Simulation summary

r2SCAN shifted to the HSE06 gap with spin–orbit coupling gives CsRb2TaPo4 in I-42m a long-wavelength limit of the optical refractive index n_∞ of 2.48, an optical dielectric constant of 6.15, a n(589 nm) of 2.88, a long-wavelength birefringence of 0.026, a refractive-index anisotropy at 589 nm of 0.042 and a photon energy hν at the 1 per micron onset of direct absorption of 1.32 eV. r2SCAN+rVV10 shifted to the HSE06 gap predicts that TcLiKCl6 in P-31c has a long-wavelength limit of the optical refractive index n_∞ of 1.83, an optical dielectric constant of 3.36, a n(589 nm) of 1.89, a long-wavelength birefringence of 0.021, a refractive-index anisotropy at 589 nm of 0.030 and an Abbe number of 17.